* amorphous In-Ga-Zn oxide (In:Ga:Zn = 3:2:1), In atom (bonded to 6 O at 2.09 to 2.36 Å) (the higher in coupling of 2 such), defect-free, quenched sample 5: r2SCAN with semicore states (remark: such values missed their lab check, which had only other elements; a learned potential made the glass) QCC C_Q for In-115 -221 MHz
* oxygen-vacancy–sulfur complex near the interface of an amorphous HfO2 film on amorphous In2O3, 0.0 Å from interface 1 on the amorphous HfO2 side: HSE (remark: one site in one model) total spin magnetic moment (q = 0) 0.00 Bohr magnetons, S–In bond length, the shortest bond of the S atom, in charge state 0 2.451 Å, IAO atomic charge of S for the defect in charge state 0 -0.41 e
* wurtzite GaN alloyed with Zn and Hf at 8.33% and 8.33% of the cation sites, respectively, (0001) film, equibiaxial strain +2%, one SQS realization (Ga40Zn4Hf4N48), single polarization domain: DFT-LDA (remark: not checked against measurements) piezoelectric tensor component e33 1.58 C/m², piezoelectric tensor component e31 -0.36 C/m², piezoelectric tensor component e15 -0.20 C/m², clamped-film piezoelectric coefficient e31,f -0.89 C/m²
* alpha-cristobalite SiO2 (101) surface carrying 4.9 × 10¹⁴ single silanols/cm², band of the torsion of NH2 bonded to Mo (mixed with the skeletal bend at Mo bonded to two Cl, N and two O; wag of NH2 bonded to Mo; one mode per cell) at the reacting site after the step O-MoOCl3* + NH3 → O-MoOCl2(NH2)* + HCl (earlier: MoOCl4 binds at O-H and loses Cl as HCl), supercell cross-section 1.6 nm²: r2SCAN+rVV10 (remark: not checked against measurements; the product may have lower forms; less sure, as it couples to atoms that were held) infrared intensity per cell for polarization perpendicular to the surface 21 km/mol
* hydroxylated α-Al2O3(0001) surface with 15.3 bridging OH groups per nm², band of the O-H stretch of weakly hydrogen-bonded OH bonded to two Al (the 3rd highest in wavenumber of 3 such; one mode per cell) at the reacting site after the step Ru(dmbd)(CO)3 → Ru(dmbd)(CO)2* + CO (dmbd = 2,3-dimethylbutadiene), supercell cross-section 1.4 nm²: rev-vdW-DF2 (remark: the product may have lower forms) d_avg of the bonds involved in the stretching mode 0.975 Å
* amorphous In-Ga mixed oxide with a molar In-to-Ga ratio of 1:5, H on metal at an O vacancy holding two H (charge 0): HSE06 on r2SCAN geometries (remark: such values missed their lab check, which had only other elements; a learned potential made the glass; some sites include a lasting rearrangement of the glass) mean ²H abs(C_Q), 4 sites bonded to 1 In and 1 Ga 0.065 MHz
* Ge–Ge bond rupture on HF2⁻ attack in aqueous medium (germanium represented by the cluster Ge(GeH3)(OH)2–GeH3), 4 added explicit waters, c(etchant) = 1 mol/L, along the associative path: r2SCAN-D4/SMD//B3LYP-D4 (remark: this method missed its lab check) Gibbs free energy of the reactant complex relative to the separated reactants at 25 °C 9.0 kJ/mol, relative Gibbs energy of TS1 (Ge-F formation, 25 °C, separated reactants taken as zero) 58.8 kJ/mol, free energy of intermediate 1 (adduct) at 25 °C with respect to the separated reactants 33.5 kJ/mol, G_TS2 − ΣG(isolated reactants) at 25 °C (cleavage of the Ge–Ge bond and transfer of H) 102.6 kJ/mol, free energy of intermediate 2, with the bond cleaved and a new group on the centre, relative to the isolated reactants at 25 °C 98.3 kJ/mol, ΔG‡ for H transfer via TS3 measured from the separated reactants at 25 °C 100.1 kJ/mol
* cubic yttria in Ia-3, cubic, substitutional Co impurity at the Y site, charge -2, spin 1, on the Y site with 6 O at a mean 2.28 Å, about C1 symmetry, nucleus: Co with 3 O at 2.01 to 2.09 Å, part of the defect and with the most spin: PBEsol on HSE06 geometries (remark: transition-metal guests' couplings missed their lab check; the orbital term is left out, and may be large) isotropic hyperfine coupling constant of ⁵⁹Co -212 MHz, b(⁵⁹Co) (defined by A_∥ = a + 2b) -75.2 MHz
* monoclinic ZrO2 in P21/c, Nb on Zr's site next to interstitial O, charge 0, spin 1/2, about C1 symmetry, nucleus: Nb with 7 O at 1.92 to 2.39 Å, part of the defect, 3.72 Å from the atom with the most spin: PBEsol on HSE06 geometries (remark: this charge is never the stable one) atomic spin population (Voronoi partitioning) 0.000 electrons
* tetragonal germania, substitutional Ba impurity at the Ge site: HSE shortest Ba–O separation, defect charge -2 2.22 Å, off-centre displacement of the Ba atom at charge -2 0.50 Å
* wurtzite gallium(III) nitride in P63mc, hexagonal, vacant N site paired with a substitutional Zn impurity at the Ga site, total magnetic moment 0 μB for q = +2 and 1 μB for q = +1: HSE (remark: one charge is never the lowest (negative U); such values missed their lab check) emission FWHM at 0 K for electron capture in charge state +2 0.41 eV
* reaction SiHCl3* → SiHCl2* + Cl* on Ni-terminated δ-Ni2Si(100) (axes b < a < c) precovered with 5.7 Cl per nm², cell cross-section 1.05 nm^2: rev-vdW-DF2 (remark: this method missed its lab check on clean surfaces' barriers; the layer rearranges into a higher form than its reference, and a lower one may exist; the barrier may be too high, as the path starts above the reactants' lowest state) transition-state energy relative to the separately adsorbed products 1.21 eV
* rock-salt magnesia, substitutional Os impurity at the Mg site, charge -1, spin 1/2, about D4h symmetry: DD-PBE0 on HSE06 geometries integrated spin density summed over all Mg sites 0.03 electrons, integrated spin density summed over all O sites 0.23 electrons, integrated spin density summed over all Os sites 0.74 electrons
* bare Ni(111) surface, ordered monolayer of the phosphonic acid C12H11O3P (R-PO(OH)2 → RPO3H* + ½ H2, R = biphenyl-4-yl), surface density 4.81 molecules per nm², 2 in each cell: rev-vdW-DF2 (remark: this kind of calculation missed its lab check) monolayer thickness d between the uppermost atoms of the uncoated substrate and of the molecules, neglecting H 10.9 Å
* bare Ge(111), with adatoms and rest atoms (2×2), etch step CF3I(g) → CF3 (on 1 Ge) + I (on 1 Ge) (CF3I breaking its C-I bond), supercell cross-section 1.66 nm²: RPBE//r2SCAN+rVV10 (remark: not checked against measurements) activation barrier relative to the adsorbed reactants 0.71 eV, ΔE‡ measured from the separated reactants 0.64 eV, E_a,rev 1.95 eV
* Ti_Si near the interface of SiO2 with the polar (0001) and (000-1) faces of 4H-SiC, 1.3 Å from the SiO2/4H-SiC(000-1) interface (C face, interface 2), on the SiC side, site bonded to 4 C: HSE (remark: one site in one model) total spin magnetic moment (q = 0) 0.00 Bohr magnetons, Ti–C bond length, the shortest bond of the Ti atom, in charge state 0 1.991 Å, IAO atomic charge of Ti for the defect in charge state 0 1.24 e
* zinc-blende gallium(III) arsenide, substitutional Au impurity at the Ga site, total magnetic moment 2 μB for q = 0 and 1 μB for q = -1: DD-r2SCAN + one-dimensional multiphonon theory with HSE06 coupling (remark: the spin is unsure; from an extrapolated curve; other routes probably dominate; such values missed their lab check badly, and real capture can be far faster) direct MPE hole capture cross section at room temperature (initial charge -1) 2.3e-17 cm²
* amorphous indium gallium zinc oxide with an atomic ratio of In:Ga:Zn = 1:1:2, Zn atom (bonded to 4 O; 3.87 Å from the defect) at interstitial H (charge +1; as a hydroxyl; nearest metals In at 2.7 Å, In at 2.8 Å, Zn at 2.9 Å, Zn at 2.9 Å and Ga at 3.1 Å): r²SCAN (remark: such values missed their lab check; a learned potential made the glass) zinc-67 quadrupolar coupling C_Q 22.2 MHz, asymmetry η_Q of the quadrupole coupling tensor 0.15
* anatase titania in I41/amd, tetragonal, substitutional Mg impurity at the Ti site, total magnetic moment 1 μB for q = -1 and 0 μB for q = -2: HISS + one-dimensional multiphonon theory with HSE06 coupling (remark: one charge is never the lowest (negative U); the carrier changes its orbital on the way; the host also self-traps holes; from an extrapolated curve; near or past the s-wave limit, so it only shows fast capture; such values missed their lab check badly, and real capture can be far faster) direct MPE hole capture cross section at room temperature (initial charge -2) 9.7e-14 cm²
* the reaction Al(Me-amd)I2* → Al(Me-amd)I* + I* on Al/Ir-terminated IrAl(110), Me-amd: N,N'-dimethylacetamidinate: rev-vdW-DF2 (remark: the barrier may be too low, as DFT didn't follow the whole path) Al-I bond length in the transition state (breaking bond) 3.42 Å, magnitude of the TS imaginary frequency with the slab atoms held fixed 34 cm⁻¹, q_ads(TS), net Bader charge 0.12 e, zero-point energy contribution to the forward activation barrier -0.01 eV
* β-Si3N4(0001) with 6.0 NH2 and 6.0 NH per nm², band of the Si-N stretch of NH2 bonded to Si (mixed with the antisymmetric Si-N stretch of NH bonded to two Si; 3 modes per cell) at the reacting site after the step N-H* + N-Hf(NH2)3* → (N)2Hf(NH2)2* + NH3 (earlier: HfCl4 binds at N-H and loses Cl as HCl, then NH3 replaces the grafted group's Cl with NH2, releasing HCl (three times)), 1.5 nm² cell: rev-vdW-DF2 (remark: not checked against measurements; the product may have lower forms; less sure, as it couples to atoms that were held) infrared intensity per cell for polarization perpendicular to the surface 20 km/mol
* near-interface V_As plus H for Al2O3 on As-terminated GaAs(001), 0.7 Å inside the GaAs from interface 1, where its top As-terminated (001) surface meets Al2O3: HISS (remark: one site in one model; includes a wider rearrangement of the stack; the defect moves or rebonds away from this site; its depth differs with its charge; not checked against measurements) ΔE_rxn for passivation at E_F = (E_C + E_V)/2 of GaAs (molecular H2 reservoir, negative = exothermic) -0.82 eV
* bulk BP (F-43m) in which 1.56% of the phosphorus sites are occupied by oxygen (impurity density 6.7×10²⁰ cm⁻³), ordered neutral dopants, r2SCAN lattice parameters of the pristine host, site symmetry 3m, spin-orbit coupling neglected: LAK on r2SCAN geometries (remark: not checked against measurements) host-core-aligned shift of the valence band maximum (VBM) with doping -0.052 eV, unfolded weight at the valence band edge E_v 91 %, projection of the VBM state onto O 1.0 %, exchange splitting of the valence band maximum (minority minus majority spin) 0.024 eV, doping-induced conduction band edge shift (aligned at the host cores) -0.028 eV, unfolded spectral weight of the conduction band minimum 57 %
* the transition state of the gas-phase ligand exchange Ni(CH2CHCH2)Cp + BCl3 → NiCpCl + BCl2CH2CHCH2, singlet path, step 1 of 2: ωB97X-D3(BJ) (remark: spin-contaminated) B-C bond distance (bond that forms during the reaction) 1.62 Å, MBO of the B–C bond that forms in the reaction 0.93